DFT results

crystal	space group	functional	remark	highest optical phonon frequency at Γ [cm⁻¹]
MoPtSe4	C2/m	rVV10	without LO-TO splitting	224